Calculated properties

MoNiB2 (P2_1/m) was studied in OFR2 (remark: doubtful: it includes the strain energy of another functional's geometry), where its ΔEf equals -0.37 eV per atom. Within LDA, ScRu2Bi (Fm-3m) (remark: doubtful: it includes the strain energy of another functional's geometry) is found to have a ΔEf of -0.25 eV per atom. Within HSE06, Li2PtF6 (P4_2/mnm) (remark: doubtful: it includes the strain energy of another functional's geometry) is found to have a ΔEf of -2.25 eV per atom. In2GaP2Sb (Imm2) was studied in mBEEF (remark: doubtful: it includes the strain energy of another functional's geometry), where its ΔEf equals -0.27 eV per atom. Within GAM, Pt5Ga3 (Pbam) is found to have a ΔEf of -0.73 eV per atom. Ag6Cu (R-3m) was studied in r2SCAN, where its ΔEf equals 0.05 eV per atom. Within MACE-MPA-0 (machine-learned potential), Ti4CuZn (P4/mmm) is found to have a ΔEf of -0.14 eV per atom. Within HSE06, La6RhCo2 (P-31m) (remark: doubtful: it includes the strain energy of another functional's geometry) is found to have a ΔEf of -0.14 eV per atom. Y4TaN5 (I4) was studied in PET-OMat-S (machine-learned potential), where its ΔEf equals -1.64 eV per atom. MnBi2FeO6 (R-3) was studied in r2SCAN, where its ΔEf equals -1.55 eV per atom. HfZrTi2Fe4Ir4Ga4 (I-42m) was studied in PET-OMat-S (machine-learned potential), where its ΔEf equals -0.58 eV per atom. Hf4AlC2Se (P-6m2) was studied in PBEsol, where its ΔEf equals -0.99 eV per atom. Within PBEsol, Al10As3P5Sb2 (Pm) is found to have a ΔEf of -0.25 eV per atom. Within r2SCAN, Zr3TiMoC4 (Cm) is found to have a ΔEf of -0.80 eV per atom. Ti5CN4 (I4/mmm) was studied in TM (remark: doubtful: it includes the strain energy of another functional's geometry), where its ΔEf equals -1.68 eV per atom. Sr5Ta3SbO15 (P3m1) was studied in LAK (remark: doubtful: it includes the strain energy of another functional's geometry), where its ΔEf equals -3.15 eV per atom. NiCu3 (P4/mmm) was studied in HSE06 (remark: doubtful: it includes the strain energy of another functional's geometry), where its ΔEf equals 0.08 eV per atom. Within r2SCAN, MgHgSi2As4 (Ama2) is found to have a ΔEf of -0.15 eV per atom. Within PBEsol, CsK3V4N8 (P-4m2) is found to have a ΔEf of -0.84 eV per atom. Within r2SCAN, LaPdGe2 (Cmcm) is found to have a ΔEf of -0.89 eV per atom. Sc4SnSbTe2 (P2/m) was studied in PET-OMAD-S (machine-learned potential), where its ΔEf equals -1.05 eV per atom. Pb4SnSe5 (Immm) was studied in GAM (remark: doubtful: it includes the strain energy of another functional's geometry), where its ΔEf equals -0.38 eV per atom. Within LDA, Ni2ZrGe2 (P4/nmm) (remark: doubtful: it includes the strain energy of another functional's geometry) is found to have a ΔEf of -0.64 eV per atom. CdHg4Se2S3 (C2) was studied in BEEF-vdW, where its ΔEf equals -0.18 eV per atom. Within MACE-MPA-0 (machine-learned potential), Sr2CdO3 (P-3m1) is found to have a ΔEf of -2.29 eV per atom. W4Te5S3 (Cm) was studied in r²SCAN+rVV10, where its ΔEf equals -0.39 eV per atom. Within LDA, Li6VSbO8 (P2) (remark: doubtful: it includes the strain energy of another functional's geometry) is found to have a ΔEf of -2.39 eV per atom. IrPtNi2Al4 (I4mm) was studied in OFR2 (remark: doubtful: it includes the strain energy of another functional's geometry), where its ΔEf equals -0.79 eV per atom. SrGaSi (P-6m2) was studied in PET-OMAD-S (machine-learned potential), where its ΔEf equals -0.50 eV per atom. Ta2V2Si4AsP3 (I4mm) was studied in GAM, where its ΔEf equals -0.52 eV per atom. Within HSE06, CoNiAs (P-62m) (remark: doubtful: it includes the strain energy of another functional's geometry) is found to have a ΔEf of -0.05 eV per atom. Within r2SCAN, Ta2NbCo9 (R-3m) is found to have a ΔEf of -0.06 eV per atom.